diamond cubic Si [Fd-3m], Au on Si's site next to B on Si's site, charge 0, spin 1, about C1 symmetry, nucleus: Si with 3 Si at 2.34 to 2.38 Å and 1 Au at 2.48 Å, 4.06 Å from the atom with the most spin / r2SCAN on HSE06 geometries (remark: the ground state is unsure; the isotropic part lacks core polarization) / ²⁹Si a_iso: -55.2 MHz / ²⁹Si dipolar hyperfine coupling T (A∥ = a_iso + 2T): -11.4 MHz
alpha-quartz SiO₂ [P3₂21, no. 154], H interstitial next to a Si monovacancy, charge -2, spin 1/2, about C1 symmetry, nucleus: Si with 4 O at 1.60 to 1.68 Å, 3.86 Å from the atom with the most spin / r2SCAN on HSE06 geometries (remark: the isotropic part lacks core polarization) / ²⁹Si a_iso: -2.02 MHz / ²⁹Si dipolar hyperfine coupling T (A∥ = a_iso + 2T): -0.63 MHz
4H-SiC [P63mc], B on Si's site next to interstitial H, 4H polytype, charge -1, spin 1/2, on the hexagonal site of Si, about C3v symmetry, nucleus: Si with 4 C at 1.87 to 1.91 Å, 2.55 Å from the atom with the most spin, mean of 3 alike / r2SCAN on HSE06 geometries (remark: the isotropic part lacks core polarization) / ²⁹Si a_iso: -26.4 MHz / ²⁹Si dipolar hyperfine coupling T (A∥ = a_iso + 2T): -1.88 MHz